compound & method & stretched C–C distance of the dissociating bond in the transition state [Å] & ν$_{imag}$ of the transition state (magnitude, slab frozen) [1/cm] & net charge on the adsorbate at the saddle point (Bader partitioning) [e] & zero-point vibrational energy correction to the forward reaction barrier [eV] \\
\hline
reaction (Cp)* → CHCHCHCHCH* on Si-terminated Mo5Si3(110) & rev-vdW-DF2 & 2.09 & 361 & -1.63 & -0.08 \\